Simulation summary

1. PdCu (Pm-3m), in tension along [111], other stresses relaxed: r²SCAN small-strain Young's modulus 240 GPa
2. vanadium carbide (Fm-3m), in tension along [100], other stresses relaxed: r²SCAN small-strain Young's modulus 608 GPa
3. molybdenum disulphide (P63/mmc), 2H polytype, in tension along [10-10], other stresses relaxed: r2SCAN+rVV10 small-strain Young's modulus 215 GPa
4. boron arsenide (F-43m), in tension along [211], other stresses relaxed: r²SCAN small-strain Young's modulus 318 GPa
5. nickel trialuminide (Pnma), cementite-type structure, axes c < a < b, in tension along [100], other stresses relaxed: r²SCAN small-strain Young's modulus 166 GPa
6. zinc sulphide (F-43m), in tension along [100], other stresses relaxed: r²SCAN small-strain Young's modulus 60 GPa